{"formula": "cesium manganese ferrocyanide", "sg": "Fm3̄m", "xc": "DFT-r2SCAN", "bulk modulus K [GPa]": 55}
{"formula": "La₃SrTe₄", "sg": "Cmmm", "xc": "DFT-PBEsol", "bulk modulus K [GPa]": 55}
{"formula": "Al₂Ga₂GeO₈", "sg": "C2/m", "xc": "DFT-r2SCAN", "bulk modulus K [GPa]": 181}
{"formula": "ReTeSe", "sg": "F-43m", "xc": "r2SCAN+rVV10", "bulk modulus K [GPa]": 86}
{"formula": "Y2MgCu2", "sg": "P4/mbm", "xc": "DFT-r2SCAN", "bulk modulus K [GPa]": 65}
{"formula": "BaMg2O3", "sg": "C2/m", "xc": "DFT-r2SCAN", "bulk modulus K [GPa]": 84}
{"formula": "Tl₄Ti₈CN₃", "sg": "P3̄m1", "xc": "DFT-r2SCAN", "bulk modulus K [GPa]": 140}
{"formula": "Nb₂Te₂Se", "sg": "C2/m", "xc": "r2SCAN+rVV10", "bulk modulus K [GPa]": 68}
{"formula": "AuPdSb₂", "sg": "P3̄m1", "xc": "DFT-r2SCAN", "bulk modulus K [GPa]": 99}
{"formula": "YSc3Ni4", "sg": "R-3m", "xc": "DFT-r2SCAN", "bulk modulus K [GPa]": 95}
{"formula": "V₂Si₂O₇", "sg": "P1̄", "xc": "DFT-r2SCAN", "bulk modulus K [GPa]": 176}
{"formula": "BiAlCdTe", "sg": "R3m", "xc": "DFT-PBEsol", "bulk modulus K [GPa]": 42}
{"formula": "LiCrC₂O₆", "sg": "R3̄", "xc": "r2SCAN+U", "bulk modulus K [GPa]": 84}
{"formula": "Bi₂Sb₂Te₃", "sg": "R3̄m", "xc": "r2SCAN+rVV10", "bulk modulus K [GPa]": 35}
{"formula": "InKTe₂", "sg": "I4/mcm", "xc": "r2SCAN+rVV10", "bulk modulus K [GPa]": 22}
{"formula": "Co₂UGe₂", "sg": "I4/mmm", "xc": "DFT-r2SCAN", "bulk modulus K [GPa]": 134}